DFT results

With r2SCAN, we obtain for polar orthorhombic hafnia(111) surface (space group No. 29) a surface energy of 1.5 J/m2.

With r2SCAN, we obtain for Pt2MoO7 (space group No. 2) a theoretical band gap of 0.5 eV.

Calculations on CuGa2PS2 (space group I-4m2) with r²SCAN+rVV10 yield a bulk modulus of 89 GPa.

With HSE06, we obtain for MgB2O4 (space group C222) a theoretical band gap of 7.6 eV.